crystal	symmetry	system	functional	electron affinity χ [eV]
SnPtS4	P2/m, No. 10	sheet, number of layers: 1	hybrid DFT (HSE06)	4.61